Simulation summary

low-density a-InGaZnO$_4$ (ρ = 5.53 g/cm³), O atom (bonded to 1 In, 1 Ga and 1 Zn; 3.75 Å from the defect) at interstitial H (charge +1; as a hydroxyl; nearest metals Ga at 2.3 Å, Zn at 2.6 Å, Zn at 2.9 Å, Zn at 3.6 Å and Zn at 3.6 Å) by DFT (r2SCAN) (remark: not checked against measurements; a learned potential made the glass; includes a lasting rearrangement of the glass; without the cell's charged background, about 0.2 eV higher per unit of positive charge; with the core hole its sign may differ) → initial-state chemical shift of the O 1s binding energy from its mean in the defect-free film -0.33 eV, initial-state oxygen 1s core-electron binding energy minus that of the same atom without the defect -0.07 eV